According to DFT (PBE), a WNbC2(110) slab in P4/mmm, tetragonal (6.6 Å thick film) (remark: doubtful: it includes the strain energy of another functional's geometry) has a specific surface energy of 1.47 J/m2.
According to PET-OMAD-S (machine-learned potential), a ZnCdSSe(11-20) slab in P3m1, trigonal (4.1 Å thick film) has a specific surface energy of 0.25 J/m2.
At the DFT (PBEsol) level, the (11-20) surface of quicksilver (Hg) in P6/mmm, hexagonal (8.4 Å thick film) (remark: doubtful: it includes the strain energy of another functional's geometry) shows a specific surface energy of 0.41 J/m2.
According to DFT (r2SCAN), the (100) surface of digallium pentatelluride (Ga2Te5) in I4/m, tetragonal (3.9 Å thick film) has a specific surface energy of 0.35 J/m2.
According to DFT (r2SCAN), a PdIrSi2(100) slab in Pmn2_1, orthorhombic (5.3 Å thick film) (remark: doubtful: it includes the strain energy of another functional's geometry) has a specific surface energy of 1.92 J/m2.
At the DFT (PBEsol) level, a NbTa2Ge4Si2(001) slab in C222, orthorhombic (6.7 Å thick film) shows a specific surface energy of 2.09 J/m2.
At the DFT (PBE) level, a Ga3In2As5(100) slab in Imm2, orthorhombic (6.3 Å thick film) shows a specific surface energy of 0.54 J/m2.
At the WC level, the (001) surface of sodium orthothiostannate (Na4SnS4) in P-42_1c, tetragonal (3.5 Å thick film) (remark: doubtful: it includes the strain energy of another functional's geometry) shows a specific surface energy of 0.37 J/m2.
According to PET-OMat-S (machine-learned potential), the (10-10) surface of dinickel germanide (Ni2Ge) in P6_3/mmc, hexagonal (14.0 Å thick film) has a specific surface energy of 1.60 J/m2.
According to DFT (LDA), an AlIn2As3(100) slab in I-4m2, tetragonal (6.3 Å thick film) (remark: doubtful: it includes the strain energy of another functional's geometry) has a specific surface energy of 0.76 J/m2.
According to SevenNet-0 (machine-learned potential), an Ag2La(110) slab in Imma, orthorhombic (6.0 Å thick film) has a specific surface energy of 0.82 J/m2.
At the PET-OMat-S (machine-learned potential) level, a MoWN2(11-20) slab in P6_3/mmc, hexagonal (7.0 Å thick film) shows a specific surface energy of 2.03 J/m2.
According to DFT (PBE), an InLuO3(100) slab in C2/m, monoclinic (5.8 Å thick film) has a specific surface energy of 0.85 J/m2.
At the MACE-MPA-0 (machine-learned potential) level, an Al3Cu2(10-11) slab in R-3m, rhombohedral (9.8 Å thick film) shows a specific surface energy of 0.96 J/m2.
According to DFT (PBE), an InSc2N3(100) slab in C2/m, monoclinic (9.6 Å thick film) (remark: doubtful: it includes the strain energy of another functional's geometry) has a specific surface energy of 1.92 J/m2.
At the DFT (PBE) level, the (100) surface of sodium tetraselenophosphate (Na3PSe4) in P-42_1c, tetragonal (14.7 Å thick film) shows a specific surface energy of 0.21 J/m2.
At the DFT (PBEsol) level, a SnWO4(100) slab in Cmmm, orthorhombic (6.8 Å thick film) shows a specific surface energy of 1.00 J/m2.
According to SevenNet-l3i5 (machine-learned potential), a B1 strontium monoselenide(110) slab (8.8 Å thick film) has a specific surface energy of 0.68 J/m2.
Experimentally, MgO (Fm-3m) has a surface energy of 1.2 J/m² (experimental). At the DFT (LDA) level, a B3 magnesium monoxide(110) slab (6.4 Å thick film) shows a specific surface energy of 1.59 J/m2.
According to DFT (PBE), an In2Ni(100) slab in I4/mcm, tetragonal (9.5 Å thick film) (remark: doubtful: it includes the strain energy of another functional's geometry) has a specific surface energy of 0.74 J/m2.
According to DFT (PBE), the (11-20) surface of sodium bismuth tetrafluoride (NaBiF4) in R-3m, rhombohedral (6.0 Å thick film) (remark: doubtful: it includes the strain energy of another functional's geometry) has a specific surface energy of 0.33 J/m2.
Experimentally, ZrO2 (monoclinic, P21/c) has a mean surface energy of 2.9 J/m² (surface enthalpy, hydrated surface, averaged over facets, calorimetry on nanoparticles). At the PET-OMAD-S+D3(BJ) (machine-learned potential) level, a monoclinic zirconium oxide(010) slab (10.5 Å thick film) shows a specific surface energy of 3.03 J/m2.
According to DFT (PBEsol), an AlB2-type niobium diboride(11-20) slab in P6/mmm, hexagonal (6.2 Å thick film) has a specific surface energy of 2.98 J/m2.
At the DFT (PBE) level, a SnRbCsF6(11-20) slab in P3m1, trigonal (12.4 Å thick film) (remark: doubtful: it includes the strain energy of another functional's geometry) shows a specific surface energy of 0.25 J/m2.